First-principles data

| Formula | Space group | System | Method | Remark | Result |
|---|---|---|---|---|---|
| CaPb2UO6 | P21/c | holes | HSE06 + SOC | - | maximum S²σ/τ at room temperature 10 ×10¹⁰ W/(m K² s); maximum S²σ/τ at 600 K 23 ×10¹⁰ W/(m K² s); maximum S²σ/τ at 900 K 28 ×10¹⁰ W/(m K² s) |
| Sr₂AlO₃F | P4/nmm | positive charge carriers (holes) | r2SCAN + SOC | - | maximum S²σ/τ at room temperature 8.7 ×10¹⁰ W/(m K² s); maximum S²σ/τ at 600 K 16 ×10¹⁰ W/(m K² s); maximum S²σ/τ at 900 K 24 ×10¹⁰ W/(m K² s) |
| AuInSnSe₃ | Cmcm | n-type carriers | r2SCAN + SOC | The undoped crystal's own electrons and holes change the coefficient by 10 μV/K or more up to 10¹⁹ per cm³ at 600 K and up to 10¹⁹ at 900 K, and the second set's often at heavier doping and lower temperature too. Those values hang on the gap, and on giving electrons and holes the same relaxation time. r2SCAN usually makes a gap too narrow. HSE06 gives these bands a gap of 0.63 eV | maximum power factor per unit relaxation time (PF/τ) for Seebeck magnitudes ≥ 100 μV/K at room temperature 9.5 ×10¹⁰ W/(m K² s) |
| SnGeTe2 | R-3m | holes | HSE06 + SOC | - | maximum S²σ/τ at room temperature 33 ×10¹⁰ W/(m K² s); maximum S²σ/τ at 600 K 99 ×10¹⁰ W/(m K² s); maximum S²σ/τ at 900 K 170 ×10¹⁰ W/(m K² s) |